Simulation summary

Q: What does DFT-r2SCAN give for the strontium zinc gallium silicide SrZn2GaSi (Imm2, orthorhombic)?
A: The unscreened Drude plasma frequency ħω_p is 4.62 eV, the smallest principal value of unscreened ħω_p is 2.65 eV, the position of the lowest plasmon resonance is 13.11 eV, the total solar absorptance of an opaque surface is 44 %, the visible light transmission (VLT) through a 10 nm film is 17 % and the hyperbolic window width is 0.48 eV.

Q: What does DFT-r2SCAN give for the yttrium iridium silicide Y2IrSi (P21/m, monoclinic)?
A: The modulus of rigidity is 30.0 GPa, the modulus of elasticity in tension is 81.5 GPa, the Poisson's coefficient ν is 0.36, the D_calc is 7.47 g/cm3, the B is 96.1 GPa and the A^U is 0.67.

Q: What does DFT-r2SCAN give for ZrFe4Al (F-43m)?
A: The normalized volume derivative of the magnetic moment, (V/M)(dM/dV) is 1.58 and the B is 127 GPa.

Task: estimate the r2SCAN+rVV10 result for the silver hafnium telluride Ag2HfTe3 (P21/m, monoclinic).
Answer: volume 28.4 Å^3/atom

Q: What does DFT-r2SCAN give for the vanadium copper antimonide V2Cu3Sb4 (P63/mmc, hexagonal)?
A: The normalized volume derivative of the magnetic moment, (V/M)(dM/dV) is 3.51 and the B is 96.9 GPa.

Task: estimate the DFT-r2SCAN result for Sc3MnZn2 intermetallic (P4/mmm, tetragonal).
Answer: 3d orbital population per Sc atom (occupied states) 2.1, centroid of the occupied Sc 3d PDOS (E_F = 0) -1.48 eV, 3d orbital population per Mn atom (occupied states) 5.6, centroid of the occupied Mn 3d PDOS (E_F = 0) -3.01 eV, 3d orbital population per Zn atom (occupied states) 9.9 and centroid of the occupied Zn 3d PDOS (E_F = 0) -7.20 eV

Q: What does r2SCAN+rVV10 shifted to the HSE06 gap give for the barium gold scandium telluride BaAuScTe3 (Pnma, orthorhombic)?
A: The long-wavelength refractive index is 3.13, the high-frequency relative permittivity is 9.80, the refractive index at a wavelength of 589 nm is 4.00, the long-wavelength Δn is 0.184, the birefringence at 589 nm is 0.761 and the optical absorption edge at 1 μm⁻¹ (direct transitions only) is 1.11 eV.

Q: What does DFT-r2SCAN give for Ca5Au6Zn intermetallic (Immm, orthorhombic)?
A: The 3d-projected local density of states at the Fermi level per eV per calcium atom is 0.53, the 5d-projected local density of states at the Fermi level per eV per gold atom is 0.043 and the 3d-projected local density of states at the Fermi level per eV per zinc atom is 0.006.

Task: estimate the DFT-r2SCAN result for the cobalt iron selenide Co2FeSe4 (Cm, monoclinic).
Answer: 3d orbital population per Co atom (occupied states) 7.7, centroid of the occupied Co 3d PDOS (E_F = 0) -1.98 eV, 3d orbital population per Fe atom (occupied states) 6.4, centroid of the occupied Fe 3d PDOS (E_F = 0) -3.80 eV, 4p orbital population per Se atom (occupied states) 4.5 and centroid of the occupied Se 4p PDOS (E_F = 0) -3.85 eV

Task: estimate the DFT-r2SCAN result for Pd4Pt2In intermetallic (C2/m, monoclinic).
Answer: imaginary part of the interband dielectric function at 3 eV 10 and imaginary part of the interband dielectric function at 5 eV 4.8

Task: estimate the DFT-r2SCAN result for the lanthanum gold indium germanide La2Au3InGe4 (P-4m2, tetragonal).
Answer: d_NN(Au–Ge) 2.49 Å, d_NN(In–Ge) 2.73 Å and d_NN(La–Ge) 3.39 Å

Q: What does DFT-r2SCAN give for Sc2Pt3In2 intermetallic (C2/m, monoclinic)?
A: The avg. Bader vol. (Sc) is 11.2 Å³, the avg. Bader vol. (Pt) is 26.8 Å³ and the avg. Bader vol. (In) is 17.7 Å³.

Task: estimate the DFT-r2SCAN result for Mg4IrCu (I422).
Answer: bulk modulus B_0 73 GPa

Q: What does DFT-r2SCAN give for the hafnium iron germanide HfFe6Ge6 (Immm, orthorhombic)?
A: The size of the spin moment per iron atom with spin-orbit interaction included is 2.50 μB.

Q: What does DFT-r2SCAN give for YPt3Al5 intermetallic (Pnma, orthorhombic)?
A: The DOS at E_F with SOC is 0.32 per eV per atom and the cohesive energy including spin-orbit coupling is 5.26 eV/atom.

Task: estimate the r2SCAN+rVV10 result for Na3BaSr2Bi3 intermetallic (Amm2, orthorhombic).
Answer: volume 34.1 Å^3/atom